{"compound": "tetragonal InNi6Sb", "space_group": "#123", "system": "neutral antimony-on-nickel antisite (next to 8 Ni and 4 Sb), relative to the pure elements, supercell of 32 atoms", "method": "PBEsol", "formation energy [eV]": 2.79}
{"compound": "hexagonal B4C4Li3Na", "space_group": "#187", "method": "HSE06", "calculated band gap [eV]": 0.00}
{"compound": "triclinic As4HfPd4Zr2", "space_group": "#1", "system": "neutral interstitial zirconium, relative to the pure elements, supercell of 33 atoms", "method": "optB88-vdW", "remark": "doubtful: it includes the strain energy of another functional's geometry", "formation energy [eV]": -1.40}
{"compound": "monoclinic Ga6In2SSe7", "space_group": "#8", "system": "sheet, 1-layer", "method": "r²SCAN+D3(BJ)", "ionization energy [eV]": 6.01}
{"compound": "trigonal BiHfSbZr", "space_group": "#164", "system": "(11-20) face, 6.2 Å slab", "method": "HSE06", "remark": "doubtful: it includes the strain energy of another functional's geometry", "surface energy [J/m2]": 1.17}
{"compound": "cubic H6Li2Pt", "space_group": "#225", "system": "substitutional gallium impurity at the platinum site, 1 of 8 replaced", "method": "M05-2X", "calculated widest gap near the Fermi level [eV]": 2.202, "calculated gap between filled and empty levels [eV]": 0.000, "net spin moment of the cell [μB]": 1, "largest spin moment on one atom [μB]": 0.087}
{"compound": "Sr3ScRhO6", "space_group": "R-3c", "system": "Na substituting for Sr, 1 in 12", "method": "r²SCAN+D3(BJ)-ATM", "net spin moment of the cell [μB]": 1, "largest spin moment on one atom [μB]": 0.143}
{"compound": "tetragonal BiLaNi2Sb", "space_group": "#129", "system": "(100) face, 4.5 Å slab", "method": "r²SCAN", "surface energy [J/m2]": 0.69}
{"compound": "CdZn4Se3Te2", "space_group": "Imm2", "system": "(010) surface, 4.2 Å film", "method": "N12-SX", "ionization energy [eV]": 5.40}
{"compound": "orthorhombic B5Ir3Mo2", "space_group": "#44", "system": "neutral boron vacancy (site 1 of 3), relative to the pure elements, supercell of 50 atoms", "method": "HSE06", "remark": "doubtful: it includes the strain energy of another functional's geometry", "formation energy [eV]": 1.96}
{"compound": "MgYSn2", "space_group": "I4/mmm", "system": "(100) surface, 6.8 Å film", "method": "PBEsol", "density of states within about 0.2 eV of the Fermi level [states/eV per atom]": 0.488}
{"compound": "cubic Al16Ni7Ti6", "space_group": "#225", "system": "substitutional iron impurity at the nickel site (site 1 of 2), 1 of 7 replaced", "method": "HSE06", "density of states within about 0.4 eV of the Fermi level [states/eV per atom]": 0.298}
{"compound": "tetragonal ClEuH", "space_group": "#129", "method": "vdW-DF2", "bulk modulus [GPa]": 42}
{"compound": "hexagonal AlN2RuTi4", "space_group": "#187", "system": "substitutional iridium impurity at the ruthenium site, 1 of 4 replaced", "method": "r²SCAN+SOC", "density of states within about 0.4 eV of the Fermi level [states/eV per atom]": 0.521}
{"compound": "rhombohedral CoW", "space_group": "#166", "method": "PBEsol", "net magnetic moment [μB/atom]": 0.22}
{"compound": "tetragonal Cr5Ir", "space_group": "#123", "system": "neutral chromium vacancy (13-fold site), Cr-rich environment, 24 atoms per supercell", "method": "PBEsol", "formation energy [eV]": 1.34}